Simulation summary

Within r2SCAN meta-GGA, an In atom (neighbours O at 2.16, 2.17, 2.18, 2.19, 2.21 and 2.21 Å; nearest metal Ga at 2.96 Å; 3.85 Å from the defect) at interstitial H (charge 0; as H on metal; nearest metals Zn at 1.8 Å, Zn at 2.3 Å, In at 3.2 Å, Ga at 3.2 Å and In at 3.3 Å) in InGaZnO₄ in the amorphous phase (remark: a learned potential made the glass; the structure isn't a minimum in HSE06; this method's Ga and In couplings were 30 to 70% too small in two measured radicals; the isotropic part lacks core polarization; this form is never the stable one in HSE06) is found to have an isotropic ¹¹⁵In hyperfine coupling of -15.9 MHz, a principal ¹¹⁵In hyperfine value (smallest in size) of -15.4 MHz, a principal ¹¹⁵In hyperfine value (middle in size) of -16.0 MHz and a principal ¹¹⁵In hyperfine value (largest in size) of -16.3 MHz.